tetragonal Zn2Cd2SeTe3 (space group P-4m2); BEEF-vdW; hole effective mass (harmonic mean over directions) 0.149 mₑ
triclinic GaIn2As2Sb (space group P1); DFT-HSE06; mean atomic volume 28.4 Å³/atom
monoclinic W4Zn3CdO16 (space group P2), (100) in-plane biaxial strain of +2%; DFT-r2SCAN (remark: without LO-TO splitting); highest optical phonon frequency at Γ 898 cm-1
tetragonal ZnRu2V (space group P4/mmm), under uniaxial strain of -0.5% in the [110] direction; DFT-r2SCAN; min. optical phonon freq. at Γ (imag. as negative) 83.79 cm-1
tetragonal ordered Hf0.5Ti0.5Ru (space group P4/mmm); DFT-HSE06 (remark: doubtful); average vF 7.607 10⁵ m/s
orthorhombic Ag2GeSiTe4 (space group Fmm2); DFT-HSE06; calculated energy band gap 0.58 eV
monoclinic Ag4Br2I3Cl3 (space group Cm); HISS (remark: doubtful: it includes the strain energy of another functional's geometry); enthalpy of mixing ΔH_mix from the Pm end members Ag2BrCl3 and Ag2BrI3 -15.19 meV atom⁻¹
Ga5PBi3Sb (space group R3m); N12; density of electronic states g(E) within roughly 0.2 eV on either side of the Fermi level 0.124 states/eV per atom
hexagonal ZnIrLa (space group P-6m2); PET-OMAD-S (machine-learned potential); min. optical phonon freq. at Γ (imag. as negative) 66.30 cm-1
monoclinic AlGaSSe2 (space group Cc), (001) in-plane biaxial strain of -3%; PET-MAD-S 1.6 (machine-learned potential); elastic strain energy 13.24 meV atom⁻¹; average in-plane normal stress (+ tensile, − compressive) -3.161 GPa
In4As3Bi (space group Amm2); PET-OMAD-S (machine-learned potential); ΔHf -0.10 eV atom⁻¹
monoclinic BaAs2 (space group P21/m); SCAN; density of electronic states g(E) within roughly 0.2 eV on either side of the Fermi level 0.191 states/eV per atom
orthorhombic Zn2Mg3Ag (space group Amm2); DFT-r2SCAN; mean atomic volume 17.6 Å³/atom
monoclinic GaInAs2O8 (space group C2); r²SCAN+D3(BJ)-ATM (remark: doubtful: the cell and its end members may not have kept one structure); enthalpy of mixing ΔH_mix from the C2221 end members GaAsO4 and InAsO4 4.814 meV atom⁻¹
tetragonal Sc2S (space group I4/mmm); r²SCAN+SOC; mean atomic volume 17.5 Å³/atom
monoclinic ZnSr2NAs (space group P21/m); DFT-r2SCAN; min. optical phonon freq. at Γ (imag. as negative) 67.70 cm-1; Tr(κL)/3 at 300 K 3.783 W/m-K; mean κ_lat of the monoisotopic crystal at T = 300 K 3.818 W/m-K